Simulation summary

compound  symmetry  theory  calculated band gap [eV]
YInSe2  R-3m  SOGGA  0.24